UIrSi3 in I4mm, Pd substituting for Ir, 1 in 5 by OFR2 (remark: doubtful: it includes the strain energy of another functional's geometry) → energy of substitution 0.93 eV
Sr3As2 (strontium arsenide) in P-3m1, Ge substitutional on As (Ge_As), 1 in every 12 substituted by r²SCAN → total spin magnetic moment of the cell 1.002 μB, largest local magnetic moment (spin contribution) 0.234 μB
ZrSHCl in R3m, neutral native Cl interstitial (Cl_i), supercell size: 28 atoms by rev-vdW-DF2 (remark: doubtful) → total spin magnetic moment of the cell 0.323 μB, largest local magnetic moment (spin contribution) 0.070 μB
Th2NSbO in I-4m2 by MACE-MPA-0 (machine-learned potential) → lowest Γ-point phonon frequency excluding acoustic modes (imaginary reported as negative) 82.98 cm-1
Zn3Cu2Hf3 in P-62m by OFR2 → density of states within about 0.4 eV of the Fermi energy 0.780 states/eV per atom
Pt2CoW in I4/mmm by EAM (force field) → elastic constant C44 85.59 GPa, Voigt-Reuss-Hill Poisson ratio ν_VRH 0.408, longitudinal sound speed in the polycrystalline material 4.100 km s⁻¹, transverse sound velocity v_t of the polycrystalline aggregate 1.619 km s⁻¹, Debye temperature from elastic constants 223.6 K
CuInS2 in R3m, (11-20) surface, 7.8 Å film by GGA-PBEsol → E_surf 0.41 J m⁻²
AlCoNb (010) surface in Pnma, slab thickness = 7.7 Å by MS0 (remark: doubtful: it includes the strain energy of another functional's geometry) → E_surf 2.32 J m⁻²
Ga2SSe2 in Cm, neutral S-site vacancy (V_S), supercell size: 30 atoms by r²SCAN → average nearest-neighbor outward relaxation at the defect site -0.308 Å, largest atomic shift in the host crystal 0.646 Å
W11V5 in P4/mmm, neutral W-site vacancy (v_W) (site 1 of 4), supercell size: 32 atoms by r2SCAN+rVV10 → density of states within about 0.4 eV of the Fermi energy 0.631 states/eV per atom
high-pressure uranium trioxide (100) surface, slab thickness = 10.4 Å by r²SCAN → ionization potential (IP) 7.24 eV
NbLi2O3 in C2/m by SevenNet-0 (machine-learned potential) → bulk modulus B 84 GPa
Sb2S3 (antimony trisulfide) in P21/m by SevenNet-l3i5+D3(BJ) (machine-learned potential) → heat of formation -0.34 eV atom⁻¹; vs measured: Sb2S3 (amorphous): formation enthalpy = -147 kJ/mol, or -0.305 eV/atom (298 K)
Bi4Pt3NiTi3 in Cm by GGA-PBEsol (remark: doubtful: the gap is so narrow that the bands may be inverted) → conduction-band effective mass 0.39 mₑ
Ga6RhSr2 (10-10) surface in P-3m1, slab thickness = 20.8 Å by r²SCAN → density of states within about 0.2 eV of the Fermi energy 0.382 states/eV per atom
AgBaSbSe3 (001) surface in P21/m, slab thickness = 9.0 Å by r²SCAN (remark: doubtful: it includes the strain energy of another functional's geometry) → E_surf 0.30 J m⁻²
Ta4Se3S5 in Cm by rev-vdW-DF2 (remark: doubtful: it includes the strain energy of another functional's geometry) → heat of formation -1.07 eV atom⁻¹
Al5Ni4Ru in P4/mmm, Ga substitutional on Al (Ga_Al) (site 3 of 3), 1 in every 20 substituted by HSE12s → density of states within about 0.4 eV of the Fermi energy 0.293 states/eV per atom
RhMnLaGe2 in I-4m2, neutral Rh-site vacancy (V_Rh), supercell size: 30 atoms by GGA-PBEsol → density of states within about 0.4 eV of the Fermi energy 0.646 states/eV per atom, spin polarisation near the Fermi level 3.61 %, total spin magnetic moment of the cell 0.472 μB, largest local magnetic moment (spin contribution) 2.776 μB
GaCu2AgS4 (110) surface in Pmn21, slab thickness = 9.7 Å by DFT-LDA → density of states within about 0.2 eV of the Fermi energy 0.698 states/eV per atom
PdBa2O3 (001) surface in Immm, slab thickness = 13.2 Å by DFT-LDA (remark: doubtful: it includes the strain energy of another functional's geometry) → E_surf 0.63 J m⁻²
ZnMg4Sr in Pmma by GGA-PBEsol → density of states within about 0.4 eV of the Fermi energy 0.496 states/eV per atom
α-molybdenum diboride in P6/mmm, Al substitutional on Mo (Al_Mo), 1 in every 8 substituted by GGA-PBEsol → energy of substitution 0.76 eV
Ga3In2P5 in C2, neutral P-site vacancy (V_P) (site 1 of 3), 30-atom simulation cell, with respect to the elemental phases by GGA-PBEsol → formation energy 2.84 eV